Computed values

Compound, Space group, Case, Theory, Change in volume [%]
Fe6GaSn, P-6m2, at 7.5 GPa, DFT-PBE, -4.285